DFT results

Q: What does HSE06 (relaxed in HSE06) give for O_i in a-In-Ga-Zn-O (In:Ga:Zn = 1:4:1) (site that forms a peroxide in charge state 0, with one O bonded to Ga at 1.90 Å and Zn at 2.00 Å and the other to Ga at 2.00 and 2.18 Å) (remark: a learned potential made the glass; not checked against measurements, and a related check on crystals missed; one site in one model)?
A: The transition level below conduction band (0/-1) is 1.81 eV, the transition level below conduction band (-1/-2) is 1.71 eV, the transition level above valence band (0/-2) is 1.28 eV, the transition level above valence band (0/-1) is 1.23 eV and the transition level above valence band (-1/-2) is 1.33 eV.

Task: estimate the HSE06 (relaxed in HSE06) result for self-trapped holes (peroxide, charge state +2) in amorphous In-Zn-O (In:Zn = 2:1) (on atoms up to a few Å from a valence-band-edge O atom initially bound to Zn at 1.88 and 1.90 Å and to In at 2.05 Å) (remark: a learned potential made the glass; not checked against measurements, and a related check on crystals missed; one site in one model).
Answer: transition level below conduction band (+2/0) 1.06 eV and transition level above valence band (+2/0) 0.93 eV

Q: What does HSE06 give for O interstitial in an amorphous Ga-Zn mixed oxide (Ga:Zn = 1:2 by moles of metal) (site whose relaxed q = 0 state is a peroxy group, bonds in Å: first O to Ga 1.90 and Zn 2.08, second O to Zn 1.92 and 1.98) (remark: a learned potential made the glass; not checked against measurements, and a related check on crystals missed; a single hole may be bound too weakly; one site in one model; a lower form of another sort isn't counted)?
A: The transition level below conduction band (0/-1) is 0.49 eV, the transition level below conduction band (-1/-2) is 1.61 eV, the transition level above valence band (0/-1) is 2.06 eV and the transition level above valence band (-1/-2) is 0.95 eV.

Q: What does HSE06 give for O_i in a-In-Ga-Zn-O (In:Ga:Zn = 2:3:1) (at a site where it rests at charge 0 as a peroxide ion, with O bonded to Ga at 1.94 Å, In at 2.25 Å, Ga at 2.29 Å, and O bonded to In at 2.21 Å, In at 2.35 Å) (remark: a learned potential made the glass; not checked against measurements, and a related check on crystals missed; the RPA puts such levels lower in energy; one site in one model)?
A: The transition level below conduction band (0/-2) is 1.05 eV.

Q: What does HSE06 (relaxed in HSE06) give for oxygen vacancy in amorphous In–Zn–O (In:Zn = 1:2) (156-atom model no. 7) (remark: a learned potential made the glass; not checked against measurements; the RPA puts such levels lower in energy; corrected for the glass's own relaxation)?
A: The transition level below conduction band (+2/0, between each charge's most stable site) is -0.56 eV.

Q: What does r²SCAN give for an O vacancy in amorphous InGaZnO4 of low density (5.24 g/cm³) (168-atom sample no. 1) (remark: a learned potential made the glass; not checked against measurements; the RPA puts such levels lower in energy)?
A: The transition level below conduction band (+2/0, between each charge's most stable site) is -0.09 eV.

Q: What does HSE06 give for O interstitial in an amorphous In-Ga mixed oxide (In:Ga = 1:1 by moles of metal) (at a site where it rests at charge 0 as a peroxide ion, with O bonded to Ga at 1.92 Å, Ga at 2.08 Å, In at 2.56 Å, and O bonded to Ga at 2.07 Å, In at 2.12 Å) (remark: a learned potential made the glass; not checked against measurements, and a related check on crystals missed; the RPA puts such levels lower in energy; one site in one model)?
A: The transition level below conduction band (0/-2) is 0.71 eV.

Task: estimate the HSE06 result for substitutional N on the O site in amorphous Ga-Zn-O (Ga:Zn = 1:5) (O site with d(O–Ga) = 1.81 Å and d(O–Zn) = 1.86, 1.92 Å in the defect-free cell) (remark: a learned potential made the glass; not checked against measurements, and a related check on crystals missed; a single hole may be bound too weakly; one site in one model; includes a lasting rearrangement of the glass).
Answer: transition level below conduction band (+1/0) 0.41 eV and transition level above valence band (+1/0) 2.13 eV

Q: What does HSE06 give for a substitutional chlorine impurity (Cl_O) in amorphous In-Ga-Zn-O of composition In:Ga:Zn = 4:1:1 (on a threefold-coordinated O site with In neighbors at 2.11, 2.11 and 2.11 Å in the pristine host) (remark: a learned potential made the glass; not checked against measurements; one site in one model; may include the glass's own relaxation)?
A: The transition level below conduction band (+1/-1) is -0.76 eV.

Q: What does DD-PBE0 give for O_i in a-In-Ga-Zn-O (In:Ga:Zn = 1:3:2) (at a site where it rests at charge 0 as a peroxide ion, with O bonded to Zn at 2.06 Å, In at 2.16 Å, Zn at 2.17 Å, and O bonded to Zn at 1.94 Å, Zn at 1.99 Å) (remark: a learned potential made the glass; not checked against measurements, and a related check on crystals missed; one site in one model)?
A: The transition level below conduction band (0/-2) is 1.76 eV and the transition level above valence band (0/-2) is 2.14 eV.

Task: estimate the HISS result for oxygen vacancy in 5:1:3 amorphous In-Ga-Zn oxide (In:Ga:Zn cation ratio) (168-atom model no. 4) (remark: a learned potential made the glass; not checked against measurements; corrected for the glass's own relaxation).
Answer: transition level below conduction band (+2/0, between each charge's most stable site) -0.09 eV

Task: estimate the HSE06 (relaxed in HSE06) result for oxygen vacancy in 1:2:1 amorphous In-Ga-Zn oxide (In:Ga:Zn cation ratio) (171-atom model no. 3) (remark: a learned potential made the glass; not checked against measurements; the RPA puts such levels lower in energy; corrected for the glass's own relaxation).
Answer: transition level below conduction band (+2/0, between each charge's most stable site) 0.00 eV

Q: What does r²SCAN give for self-trapped holes (peroxide, charge state +2) in amorphous In-Zn-O (In:Zn = 1:1) (on atoms within a few Å of an O site at the top of the valence band, originally bonded to Zn at 1.97 Å, Zn at 2.05 Å, In at 2.15 Å, In at 2.19 Å) (remark: a learned potential made the glass; not checked against measurements, and a related check on crystals missed; one site in one model; includes a lasting rearrangement of the glass)?
A: The transition level below conduction band (+2/0) is 0.90 eV and the transition level above valence band (+2/0) is 0.10 eV.

Task: estimate the r²SCAN result for O interstitial in an amorphous Ga-Zn mixed oxide (Ga:Zn = 2:1 by moles of metal) (where the defect of charge 0 is a peroxide species, first O coordinated to Ga at 1.90 Å and Zn at 2.15 and 2.31 Å, second to Zn at 2.01 and 2.04 Å) (remark: a learned potential made the glass; not checked against measurements, and a related check on crystals missed; a single hole may be bound too weakly; one site in one model).
Answer: transition level below conduction band (0/-1) 1.48 eV, transition level below conduction band (-1/-2) 1.27 eV, transition level above valence band (0/-1) 0.36 eV and transition level above valence band (-1/-2) 0.58 eV

Task: estimate the r²SCAN result for a substitutional chlorine impurity (Cl_O) in amorphous In-Ga-Zn-O of composition In:Ga:Zn = 3:2:1 (mean value over the sites) (remark: a learned potential made the glass; not checked against measurements; some of its traps are shallow in r2SCAN, and may ionise in a larger cell).
Answer: transition level below conduction band (+1/-1) -1.09 eV

Task: estimate the DD-PBE0 result for a substitutional nitrogen impurity (N_O) in amorphous In-Ga-Zn-O of composition In:Ga:Zn = 2:1:3 (O site with d(O–Ga) = 1.78 Å and d(O–Zn) = 1.88, 1.97 Å in the defect-free cell) (remark: a learned potential made the glass; not checked against measurements, and a related check on crystals missed; a single hole may be bound too weakly; one site in one model).
Answer: transition level below conduction band (+1/0) 0.86 eV, transition level below conduction band (0/-1) 0.50 eV, transition level above valence band (+1/0) 2.17 eV and transition level above valence band (0/-1) 2.53 eV